compound & symmetry & system & functional & result \\
\hline
Sr3AlSb3 & Cmce & at 600 K & r2SCAN+rVV10 & lattice heat conductivity 0.82 W m-1 K-1; κ$_L$ (isotopically pure) 0.82 W m-1 K-1; lattice thermal conductivity at a crystallite size of 100 nm 0.67 W m-1 K-1; lattice thermal diffusivity α$_L$ 0.68 mm²/s; constant-volume heat capacity 1.20 MJ/(m³ K); heat-capacity-weighted mean anharmonic linewidth relative to frequency (%) 3.2 \\
In2AlVO6 & R3 & at 300 K & r2SCAN+U & lattice thermal conductivity along the a axis 8.4 W m-1 K-1; κ$_L$ along b 8.4 W m-1 K-1; LTC along the c-axis 9.1 W m-1 K-1 \\
Ba$_2$CeO$_6$Sb & C2/m, #12 & T = 300 K & r2SCAN+U & lattice heat conductivity 1.7 W m-1 K-1; κ$_L$ (isotopically pure) 1.7 W m-1 K-1; lattice thermal conductivity at a crystallite size of 100 nm 1.6 W m-1 K-1; lattice thermal diffusivity α$_L$ 0.80 mm²/s; constant-volume heat capacity 2.17 MJ/(m³ K); heat-capacity-weighted mean anharmonic linewidth relative to frequency (%) 3.8 \\
scandium(III) bromide & R$\bar{3}$, #148 & T = 600 K & r2SCAN+rVV10 & lattice heat conductivity 0.90 W m-1 K-1; κ$_L$ (isotopically pure) 0.90 W m-1 K-1; lattice thermal conductivity at a crystallite size of 100 nm 0.81 W m-1 K-1; lattice thermal diffusivity α$_L$ 0.66 mm²/s; constant-volume heat capacity 1.37 MJ/(m³ K); heat-capacity-weighted mean anharmonic linewidth relative to frequency (%) 5.4 \\